First-principles data

crystal, space group, system, method, E_vac − E_CBM [eV]
tetragonal Cu₂InO₄, I4₁/a, "(211) face, O-terminated, with O and InO beneath, from the bulk band edges", HSE06, 5.0